Simulation summary

Within PBE+D3(BJ), In1 Sb1 Te3 (Cm) is found to have a ΔE vs. P1̄ order of 2.975 meV/atom.

Ge2 O8 Si1 Sn1 (C2/m) (C2/m order with 33% unlike pairs) was studied in RPBE (remark: doubtful: it includes the strain energy of another functional's geometry), where its ΔE vs. P1̄ order equals 24.85 meV/atom.